Crystal, Case, Method, Remark, Result
the reaction CH2C(CH2)C(CH2)CH2* → CH2C(CH)C(CH2)CH2* + H* on Al-terminated RuAl(100), -, harmonic transition-state theory on r2SCAN+rVV10//rev-vdW-DF2, the same calculation in rev-vdW-DF2 missed its lab check on barriers, "log10 of the forward rate constant in s⁻¹ (200 °C) -5.7; log10 of the forward rate constant in s⁻¹ (300 °C) -2.5; log10 of the forward rate constant in s⁻¹ (400 °C) -0.2; log10 of the backward rate constant in s⁻¹ (300 °C, per site at unit coverages) 10.1"
the reaction COOH* → CO2* + H* on Rh(111), -, harmonic transition-state theory on optB88-vdW//rev-vdW-DF2, the same calculation in rev-vdW-DF2 missed its lab check on barriers, "log10 of the forward rate constant in s⁻¹ (200 °C) 4.7; log10 of the forward rate constant in s⁻¹ (300 °C) 6.2; log10 of the forward rate constant in s⁻¹ (400 °C) 7.2; log10 of the backward rate constant in s⁻¹ (300 °C, per site at unit coverages) 3.7"
the reaction Ru(C2H5)Cp(CO)2* → Ru(cyclo[CCHCHCHCH])(C2H5)(CO)2* + H* on Ru(0001) precovered with 5.0 C2H5 per nm², 1.59 nm² cell, harmonic transition-state theory on RPBE//rev-vdW-DF2, "the layer rearranges into a higher form than its reference, and a lower one may exist; the search may have missed a lower arrangement of the layer; may be too fast, as any rise to the separated fragments isn't counted; the reactant is unbound in this method, so this means little", log10 of the forward rate constant in s⁻¹ (200 °C) 6.5; log10 of the forward rate constant in s⁻¹ (300 °C) 7.7; log10 of the forward rate constant in s⁻¹ (400 °C) 8.5
the reaction Al(C2H5)2Cl* → Al(C2H5)Cl* + C2H5* on Al/Rh-terminated RhAl(110), -, harmonic transition-state theory on rev-vdW-DF2, this method missed its lab check on barriers, "log10 of the forward rate constant in s⁻¹ (200 °C) 9.9; log10 of the forward rate constant in s⁻¹ (300 °C) 10.5; log10 of the forward rate constant in s⁻¹ (400 °C) 10.9; log10 of the backward rate constant in s⁻¹ (300 °C, per site at unit coverages) 8.0; log10 of the reaction probability per collision from the gas (300 °C) 0.0"
reaction Mo((CH3)3CN)2* → Mo((CH3)3CN)* + (CH3)3CN* on Si-terminated hexagonal MoSi2(10-11), -, harmonic transition-state theory on optB88-vdW//rev-vdW-DF2, the same calculation in rev-vdW-DF2 missed its lab check on barriers, "log10 of the forward rate constant in s⁻¹ (200 °C) 6.6; log10 of the forward rate constant in s⁻¹ (300 °C) 7.8; log10 of the forward rate constant in s⁻¹ (400 °C) 8.6; log10 of the backward rate constant in s⁻¹ (300 °C, per site at unit coverages) 3.6"
the reaction HCOOH* → COOH* + H* on Mo(110) precovered with 5.3 Cl per nm², 1.12 nm² cell, harmonic transition-state theory on rev-vdW-DF2, "this method missed its lab check on clean surfaces' barriers; the layer rearranges into a higher form than its reference, and a lower one may exist; the barrier may be too high, as the path starts above the reactants' lowest state", log10 of the forward rate constant in s⁻¹ (200 °C) 10.5; log10 of the forward rate constant in s⁻¹ (300 °C) 11.0; log10 of the forward rate constant in s⁻¹ (400 °C) 11.3
the reaction Nb(CH3)* → Nb* + CH3* on Si-terminated NbSi2(10-12), -, harmonic transition-state theory on rev-vdW-DF2, this method missed its lab check on barriers; the saddle has no imaginary mode on a rigid slab; an earlier saddle may be higher; the saddle is mainly another motion than the bond's breaking, log10 of the forward rate constant in s⁻¹ (200 °C) 5.2; log10 of the forward rate constant in s⁻¹ (300 °C) 6.3; log10 of the forward rate constant in s⁻¹ (400 °C) 7.1
surface reaction Ta(CH3O)(NH3)(ads) → Ta(CH3OH)(NH2)(ads) on N-terminated ε-TaN(10-11), -, harmonic transition-state theory on r2SCAN+rVV10//rev-vdW-DF2, the same calculation in rev-vdW-DF2 missed its lab check on barriers, log10 of the forward rate constant in s⁻¹ (200 °C) 0.8; log10 of the forward rate constant in s⁻¹ (300 °C) 2.8; log10 of the forward rate constant in s⁻¹ (400 °C) 4.2; log10 of the backward rate constant in s⁻¹ (300 °C) 8.5
the reaction C2H4* → CH2CH* + H* on Ir(111), -, harmonic transition-state theory on r2SCAN+rVV10//rev-vdW-DF2, the same calculation in rev-vdW-DF2 missed its lab check on barriers, "log10 of the forward rate constant in s⁻¹ (200 °C) 11.7; log10 of the forward rate constant in s⁻¹ (300 °C) 11.8; log10 of the forward rate constant in s⁻¹ (400 °C) 12.0; log10 of the backward rate constant in s⁻¹ (300 °C, per site at unit coverages) 8.8; log10 of the reaction probability per collision from the gas (300 °C) 0.0"
*CH3CHCHC → *CH2CHCHC + *H over W(110), -, harmonic transition-state theory on optB88-vdW//rev-vdW-DF2, the same calculation in rev-vdW-DF2 missed its lab check on barriers, "log10 of the forward rate constant in s⁻¹ (200 °C) 8.1; log10 of the forward rate constant in s⁻¹ (300 °C) 9.0; log10 of the forward rate constant in s⁻¹ (400 °C) 9.6; log10 of the backward rate constant in s⁻¹ (300 °C, per site at unit coverages) 3.4"
reaction (MeCp)* → cyclo[C(CH2)CHCHCHCH]* + H* on Sc/Si-terminated ScSi(010) (axes c < a < b), -, harmonic transition-state theory on optB88-vdW//rev-vdW-DF2, the same calculation in rev-vdW-DF2 missed its lab check on barriers, "log10 of the forward rate constant in s⁻¹ (200 °C) 4.0; log10 of the forward rate constant in s⁻¹ (300 °C) 5.6; log10 of the forward rate constant in s⁻¹ (400 °C) 6.7; log10 of the backward rate constant in s⁻¹ (300 °C, per site at unit coverages) 3.9"
the reaction AlCl2F* → AlClF* + Cl* on Al-terminated γ-TiAl(110), -, harmonic transition-state theory on r2SCAN+rVV10//rev-vdW-DF2, the same calculation in rev-vdW-DF2 missed its lab check on barriers; the slab's lower magnetic state isn't used, "log10 of the forward rate constant in s⁻¹ (200 °C) 8.7; log10 of the forward rate constant in s⁻¹ (300 °C) 9.5; log10 of the forward rate constant in s⁻¹ (400 °C) 10.0; log10 of the backward rate constant in s⁻¹ (300 °C, per site at unit coverages) 11.8; log10 of the reaction probability per collision from the gas (300 °C) 0.0"
SiF2N(CH3)2* dissociation to N(CH3)2* + SiF2* on Si-terminated WSi2(112) (tetragonal phase), -, harmonic transition-state theory on rev-vdW-DF2, this method missed its lab check on barriers, "log10 of the forward rate constant in s⁻¹ (200 °C) 6.1; log10 of the forward rate constant in s⁻¹ (300 °C) 7.3; log10 of the forward rate constant in s⁻¹ (400 °C) 8.2; log10 of the backward rate constant in s⁻¹ (300 °C, per site at unit coverages) 9.2"
the reaction TiCpCl3* + H* → TiCl3* + CpH* on Al-terminated Al3Ti(110), -, harmonic transition-state theory on rev-vdW-DF2, "this method missed its lab check on barriers; the path may rise further; a lower minimum lies just before the saddle; only an estimate, as no saddle converged", "log10 of the forward rate constant in s⁻¹ (200 °C, per site at unit coverages) 12.2; log10 of the forward rate constant in s⁻¹ (300 °C, per site at unit coverages) 12.1; log10 of the forward rate constant in s⁻¹ (400 °C, per site at unit coverages) 12.0"
the reaction C2* → 2 C* on Al/Co-terminated CoAl(110), -, harmonic transition-state theory on optB88-vdW//rev-vdW-DF2, the same calculation in rev-vdW-DF2 missed its lab check on barriers; the program warned about an electronic state; the saddle has no imaginary mode on a rigid slab; the surface itself rearranges, log10 of the forward rate constant in s⁻¹ (200 °C) -0.5; log10 of the forward rate constant in s⁻¹ (300 °C) 1.8; log10 of the forward rate constant in s⁻¹ (400 °C) 3.5
*CH2CHOH → *CH2COH + *H over Ni(111), -, harmonic transition-state theory on r2SCAN+rVV10//rev-vdW-DF2, the same calculation in rev-vdW-DF2 missed its lab check on barriers, "log10 of the forward rate constant in s⁻¹ (200 °C) 9.1; log10 of the forward rate constant in s⁻¹ (300 °C) 9.8; log10 of the forward rate constant in s⁻¹ (400 °C) 10.2; log10 of the backward rate constant in s⁻¹ (300 °C, per site at unit coverages) 8.2; log10 of the reaction probability per collision from the gas (300 °C) 0.0"
Ni(CO)4* → Ni(CO)3* + CO* on the Al/Ni-terminated NiAl(110) surface with 12.8 preadsorbed Al atoms/nm², surface cell area 0.94 nm², harmonic transition-state theory on r2SCAN+rVV10//rev-vdW-DF2, "the same calculation in rev-vdW-DF2 missed its lab check on clean surfaces' barriers; the surface itself rearranges; an adsorbed state may be short-lived; the saddle has no imaginary mode on a rigid slab; may be too fast, as any rise to the separated fragments isn't counted", log10 of the forward rate constant in s⁻¹ (200 °C) 4.8; log10 of the forward rate constant in s⁻¹ (300 °C) 5.8; log10 of the forward rate constant in s⁻¹ (400 °C) 6.6
AlCl* → Al* + Cl* on Al-terminated Al3Ta(110), -, harmonic transition-state theory on RPBE//rev-vdW-DF2, the saddle is mainly another motion than the bond's breaking, "log10 of the forward rate constant in s⁻¹ (200 °C) 11.5; log10 of the forward rate constant in s⁻¹ (300 °C) 11.7; log10 of the forward rate constant in s⁻¹ (400 °C) 11.9; log10 of the backward rate constant in s⁻¹ (300 °C, per site at unit coverages) 9.3; log10 of the reaction probability per collision from the gas (300 °C) 0.0"
splitting of chemisorbed Al(CH3)ClI into adsorbed Al(CH3)Cl and an iodine adatom on Al-terminated θ-CuAl2(001), -, harmonic transition-state theory on r2SCAN+rVV10//rev-vdW-DF2, the same calculation in rev-vdW-DF2 missed its lab check on barriers, "log10 of the forward rate constant in s⁻¹ (200 °C) 10.6; log10 of the forward rate constant in s⁻¹ (300 °C) 11.0; log10 of the forward rate constant in s⁻¹ (400 °C) 11.3; log10 of the backward rate constant in s⁻¹ (300 °C, per site at unit coverages) 10.0; log10 of the reaction probability per collision from the gas (300 °C) 0.0"
surface step Al(Me-amd)Cl2* → AlCl2* + Me-amd* on the Al/Sc-terminated Al3Sc(111) surface, "Me-amd: N,N'-dimethylacetamidinate", harmonic transition-state theory on RPBE//rev-vdW-DF2, a pose with a barely broken bond is lower, log10 of the forward rate constant in s⁻¹ (200 °C) 7.4; log10 of the forward rate constant in s⁻¹ (300 °C) 8.2; log10 of the forward rate constant in s⁻¹ (400 °C) 8.8
surface reaction CHCHCCHCH(ads) → CHCHCCHC(ads) + H(ads) on C49-TiSi2(021) with Si termination (lattice parameters a < c < b), -, harmonic transition-state theory on rev-vdW-DF2, this method missed its lab check on barriers, "log10 of the forward rate constant in s⁻¹ (200 °C) 7.1; log10 of the forward rate constant in s⁻¹ (300 °C) 8.2; log10 of the forward rate constant in s⁻¹ (400 °C) 9.0; log10 of the backward rate constant in s⁻¹ (300 °C, per site at unit coverages) 9.5"
*CF2C(O)O → *CFC(O)O + *F over Cu(111), -, harmonic transition-state theory on r2SCAN+rVV10//rev-vdW-DF2, the same calculation in rev-vdW-DF2 missed its lab check on barriers, "log10 of the forward rate constant in s⁻¹ (200 °C) 6.5; log10 of the forward rate constant in s⁻¹ (300 °C) 7.7; log10 of the forward rate constant in s⁻¹ (400 °C) 8.6; log10 of the backward rate constant in s⁻¹ (300 °C, per site at unit coverages) 6.7"
the reaction SiClF3* → SiClF2* + F* on Ni/Si-terminated NiSi(111), -, harmonic transition-state theory on optB88-vdW//rev-vdW-DF2, the same calculation in rev-vdW-DF2 missed its lab check on barriers; the saddle is mainly another motion than the bond's breaking, "log10 of the forward rate constant in s⁻¹ (200 °C) 5.0; log10 of the forward rate constant in s⁻¹ (300 °C) 6.2; log10 of the forward rate constant in s⁻¹ (400 °C) 7.1; log10 of the backward rate constant in s⁻¹ (300 °C, per site at unit coverages) -3.2; log10 of the reaction probability per collision from the gas (300 °C) -6.5"
dissociation of adsorbed SiClF2 into adsorbed SiF2 and adsorbed Cl on the Ru/Si-terminated (110) surface of CsCl-type RuSi, -, harmonic transition-state theory on r2SCAN+rVV10//rev-vdW-DF2, the same calculation in rev-vdW-DF2 missed its lab check on barriers, "log10 of the forward rate constant in s⁻¹ (200 °C) 4.0; log10 of the forward rate constant in s⁻¹ (300 °C) 5.5; log10 of the forward rate constant in s⁻¹ (400 °C) 6.6; log10 of the backward rate constant in s⁻¹ (300 °C, per site at unit coverages) 10.0"